crystal, system, method, remark, Arrhenius activation energy for desorption of the gaseous product at 250 °C [eV], log10 of the desorption rate constant of the gaseous product in s⁻¹ at 250 °C
amorphous TiO2 with 4.1×10¹⁴ OH/cm², "reaction Ru(tmm)(CO)3 → Ru(tmm)(CO)2* + CO (Ru(tmm)(CO)3 = tricarbonyl(trimethylenemethane)ruthenium) at a full inhibitor layer of acetylacetone (enol) (bound by Hacac + OH* → C5H7O2* + H2O; 2.0 per nm²), less one molecule per cell,, 1.46 nm² supercell, gas pressure 10 Pa", transition-state theory on optB88-vdW//r2SCAN+rVV10, not checked against measurements; one patch of a glass that a learned potential made; with estimated vibrations, 0.30, 11.4